DFT results

* bare Cu(111) surface, (2,4-dimethylpentadienyl)(ethylcyclopentadienyl)ruthenium adsorbed on a full inhibitor layer of aniline (bound by aniline → C6H6N* + ½ H2; 5.4 per nm²), cell footprint 1.48 nm², gas pressure set to 10 Pa: transition-state theory on optB88-vdW//r2SCAN+rVV10 (remark: not checked against measurements; with estimated vibrations) log10 of the equilibrium fractional coverage by the intact molecule, ignoring reactions (250 °C) -9.5
* TiN(111), with a full layer of O in the places of the next N, and H on one O in three, carrying the product of O-H* + Ru(EtCp)(NC4H4) → O-Ru(EtCp)* + pyrrole, H2 adsorbed, 0.93 nm² cell: RPBE//r2SCAN+rVV10 (remark: not checked against measurements; the precursor's own reaction is doubtful) molecular adsorption energy (negative if bound) 0.02 eV
* amorphous HfO$_2$ with 6.7 OH/nm², H2O adsorbed on a full inhibitor layer of 1,2,4-triazole (bound by triazole + OH* → C2H2N3* + H2O; 4.2 per nm²), cell footprint 1.19 nm²: r2SCAN+rVV10 (remark: one patch of a glass that a learned potential made) change in the cell's dipole moment on adsorption (positive if its positive end points outward) 0.00 e Å, zero-point correction to the adsorption energy 0.11 eV
* bare Ru(0001) surface, tetrakis(dimethylamido)hafnium adsorbed on a full inhibitor layer of 1,3-diisopropylimidazol-2-ylidene (bound by IiPr → C9H15N2* + ½ H2; 1.9 per nm²), less one molecule per cell,, cell footprint 1.57 nm², gas pressure set to 10 Pa: transition-state theory on r2SCAN+rVV10 (remark: not checked against measurements; it binds more strongly between the inhibitors; rates may be too high at low temperature; with estimated vibrations) log10 of the equilibrium fractional coverage by the intact molecule, ignoring reactions (250 °C) -4.3
* bare W(110), reaction C6H9* + H2O → BuCCH + OH* at a full inhibitor layer of 1-hexyne (bound by BuCCH → C6H9* + ½ H2; 5.4 per nm²), 1.48 nm² cell, gas at 10 Pa: transition-state theory on rev-vdW-DF2//r2SCAN+rVV10 (remark: r2SCAN+rVV10 missed its lab check on layers' densities and losses; with estimated vibrations) log10 of the rate constant of the reaction from the adsorbed state in s⁻¹ (250 °C) 8.5
* amorphous SiO2 with 4.1 OH per nm², reaction O-H* + MoCl5 → O-MoCl4* + HCl at a full inhibitor layer of benzoic acid (bound by PhCOOH + OH* → C7H5O2* + H2O; 3.4 per nm²), less one molecule per cell,, 1.45 nm² cell, gas at 10 Pa: transition-state theory on r2SCAN+rVV10 (remark: not checked against measurements; one patch of a glass that a learned potential made; the slab has a lower form; with estimated vibrations) Arrhenius activation energy of the reaction from the adsorbed state (400 °C) 1.67 eV, log10 of the prefactor of the reaction from the adsorbed state in s⁻¹ (400 °C) 13.2, log10 of the rate constant of the reaction from the adsorbed state in s⁻¹ (400 °C) 0.7, log10 of the reverse rate constant in s⁻¹ (400 °C) 8.0, log10 of the reaction probability per collision (400 °C) -8.1